Simulation summary

1. diamond cubic Si, Mnᵢ defect, net spin 5 μB at charge +2 and 4 μB at charge +1: hybrid DFT (HSE06) (remark: the carrier changes its orbital on the way; such barriers missed their lab check, and real ones can be far lower) Marcus barrier for conduction-band electron capture by the +2 charge state 1.42 eV, classical hole capture barrier at charge +1 from the configuration coordinate diagram 0.27 eV, Marcus hole-capture barrier, q = +1 0.30 eV
2. monoclinic HfO₂, Se_{O} defect, on the O site with 3 Hf neighbours at a mean 2.08 Å, net spin 0 μB at charge +6 and 1 μB at charge +5, in a metastable form at charge +5: DD-r²SCAN (remark: it has rearranged away from the named sites; one charge is never the lowest (negative U); an unsure charge correction; such barriers missed their lab check, and real ones can be far lower) Marcus barrier for conduction-band electron capture by the +6 charge state 0.81 eV
3. beta-Si₃N₄ in P6₃/m, #176, Se_{N} defect, on the N site with 3 Si neighbours at a mean 1.74 Å, net spin 1 μB at charge -2 and 0 μB at charge -3: DFT (r2SCAN) (remark: it has rearranged away from the named sites; one charge is never the lowest (negative U); such barriers missed their lab check, and real ones can be far lower) Marcus barrier for conduction-band electron capture by the -2 charge state 0.00 eV, Marcus hole-capture barrier, q = -3 1.54 eV